- Zn3SSeTe (Cm), (010) surface, 8.2 Å film: DFT (PBE) calculated band gap 1.97 eV